DFT results

Q: What does DFT (PBEsol) give for a Mn-for-Nb substitution in AlNi2Nb (space group Fm-3m, cubic) (site fraction 1/8)?
A: The substitution energy E_sub is 0.71 eV.

Task: estimate the DFT (PBEsol) result for the (110) facet of gallium(III) phosphide (GaP) (film thickness 11.5 Å).
Answer: electron affinity (EA) 4.31 eV
When it is measured, the electron affinity is 3.45 eV (single crystal, (110) face, cleaved surface, approximate preliminary value, photoemission).

Task: estimate the DFT-LDA result for the (11-20) surface of Ga3P2Sb (space group P3m1) (7.9 Å film).
Answer: surface energy per unit area 0.70 J m-2

Q: What does DFT (PBEsol) give for a Sc-for-Sr substitution in CuSrSb (space group P6_3/mmc, hexagonal) (25% Sc doping)?
A: The density of states within about 0.4 eV of the Fermi energy is 0.325 states/eV per atom.

Q: What does DFT (PBE) give for the (001) CrB-type calcium monosilicide surface (film thickness 11.7 Å)?
A: The theoretical E_g is 0.00 eV.

Q: What does DFT (PBE) give for the (010) ordered Ga0.5Al0.5Sb surface (space group Pmc2_1, orthorhombic) (film thickness 7.6 Å)?
A: The electron affinity (EA) is 4.00 eV.

Q: What does r2SCAN+D3(BJ) give for W2NbTaSe3S5 (space group Pm, monoclinic)?
A: The V/N is 19.7 Å^3/atom.

Q: What does PBE+D3(BJ) give for Sb substituting for Te in HfZrSe2Te2 (space group P2/m) (12.5% Sb)?
A: The unit-cell edge length a is 6.389 angstrom, the b lattice parameter is 3.726 angstrom, the c-axis lattice parameter is 6.597 angstrom, the mean distance between the dopant and its 3 nearest neighbours is 2.899 angstrom and the relative change in volume per atom is -1.177 %.

Q: What does DFT (PBE) give for a Se-for-N substitution in ordered Hf0.5Zr0.5N (space group P-6m2, hexagonal) (25% Se doping)?
A: The density of states within about 0.4 eV of the Fermi energy is 0.422 states/eV per atom.

Q: What does rev-vdW-DF2 give for a (11-20) film of GeTe (about 8 Å thick, with Pb for the outermost Ge)?
A: The average nearest-neighbor distance ⟨d_NN⟩ is 2.948 angstrom, the z_max − z_min of the atomic positions is 6.887 angstrom and the separation between a replacement atom and the closest atom in the rest of the thin film is 3.014 angstrom.

Task: estimate the r2SCAN meta-GGA result for ordered SnS1.25Se0.75 (space group R3m, rhombohedral).
Answer: Voigt–Reuss–Hill shear modulus 27.19 GPa, Young's modulus (Voigt–Reuss–Hill average) 67.12 GPa, second-order elastic constant C11 85.44 GPa, second-order elastic constant C12 25.03 GPa, second-order elastic constant C13 17.91 GPa and second-order elastic constant C33 86.34 GPa

Q: What does rVV10 give for the (10-10) facet of zirconium mononitride (ZrN) (space group P6_3/mmc, hexagonal) (film thickness 5.5 Å) (remark: doubtful: it includes the strain energy of another functional's geometry)?
A: The surface energy per unit area is 2.20 J m-2.

Task: estimate the DFT (PBEsol) result for FeTeS (space group Pmn2_1, orthorhombic).
Answer: unit-cell edge length a 3.615 angstrom, b lattice parameter 4.801 angstrom, c-axis lattice parameter 5.783 angstrom, crystallographic density D_x 7.131 g/cm^3, average nearest-neighbor distance ⟨d_NN⟩ 2.332 angstrom and smallest interatomic separation 2.262 angstrom

Task: estimate the DFT (PBE) result for the (001) Co2Ir surface (space group C2/c, monoclinic) (film thickness 8.3 Å).
Answer: surface energy per unit area 2.21 J m-2

Q: What does DFT (PBEsol) give for a Bi-for-Sb substitution (4-fold site) in AgLaSb2 (space group P4/nmm, tetragonal) (6.25% Bi doping)?
A: The unit-cell edge length a is 4.386 angstrom, the c-axis lattice parameter is 10.66 angstrom, the mean distance between the dopant and its 4 nearest neighbours is 2.920 angstrom and the relative change in volume per atom is 0.377 %.

Task: estimate the DFT (PBE) result for Nb3CN2 (space group Immm, orthorhombic).
Answer: V/N 11.0 Å^3/atom

Q: What does DFT-LDA give for MoTaS2Se2 (space group P-6m2, hexagonal) (remark: doubtful)?
A: The density of states within about 0.4 eV of the Fermi energy is 0.395 states/eV per atom.

Task: estimate the DFT (PBEsol) result for a neutral In vacancy defect (site 2 of 2) in AlIn2Sc2N5 (space group R3m, rhombohedral) (40-atom supercell).
Answer: mean radial shift ⟨Δr⟩ of the defect's first neighbours (negative if inward) 0.102 angstrom and maximum atomic displacement in the host lattice 0.141 angstrom

Q: What does DFT (PBE) give for a Se-for-N substitution (site 6 of 8) in ordered Ge1.5Si1.5N4 (space group Pm, monoclinic) (site fraction 1/16)?
A: The unit-cell edge length a is 8.088 angstrom, the b lattice parameter is 3.024 angstrom, the c-axis lattice parameter is 7.792 angstrom and the mean distance between the dopant and its 3 nearest neighbours is 2.431 angstrom.

Q: What does DFT (PBE) give for Sn2GeSi (space group P3m1)?
A: The density of states within about 0.2 eV of the Fermi energy is 0.244 states/eV per atom, the Voigt–Reuss–Hill shear modulus is 21.82 GPa, the Young's modulus (Voigt–Reuss–Hill average) is 56.65 GPa, the second-order elastic constant C11 is 69.71 GPa, the second-order elastic constant C12 is 34.46 GPa and the second-order elastic constant C13 is 28.43 GPa.

Q: What does HSE06@PBE give for the (11-20) AlGaPSb surface (space group R3m, rhombohedral) (film thickness 6.2 Å)?
A: The ionization potential (IP) is 5.35 eV.

Task: estimate the revPBE result for a substitutional Ag impurity (16-fold site) in cobalt (Co) (space group Fd-3m, cubic) (site fraction 1/24).
Answer: density of states within about 0.4 eV of the Fermi energy 1.152 states/eV per atom, spin polarization P close to the Fermi level -68.43 %, total spin moment per cell 39.28 Bohr magnetons and maximum local spin moment 1.771 Bohr magnetons

Q: What does DFT (PBEsol) give for an isolated sheet of ordered Hf0.75Zr0.25S2?
A: The electron affinity (EA) is 5.22 eV.

Task: estimate the DFT (PBEsol) result for the (001) PbCl2-type thorium(IV) sulfide surface (film thickness 4.3 Å).
Answer: surface energy per unit area 0.34 J m-2